Measurements on UFe2Ge2 (I4/mmm) find a = 4.024, c = 9.964 Å (ThCr2Si2 type). Calculations on the uranium iron germanide UFe2Ge2 (I4/mmm, no. 139) with PBEsol (remark: doubtful) yield a mass density of 10.93 g/cm3, a mean nearest-neighbor separation of 2.452 Å, a lattice constant a of 3.986 Å, a lattice parameter c of 9.469 Å and a mean distance between the iron site and the 4 closest atoms of 2.297 Å. Calculations on osmium(VI) fluoride (R-3, no. 148) with r2SCAN+D3(BJ) yield a near-Fermi-level density of states (DOS, window half-width ≈ 0.2 eV) of 0.880 states/eV per atom, a spin polarization near EF of 100 % and a maximum local spin moment of 1.088 μ_B.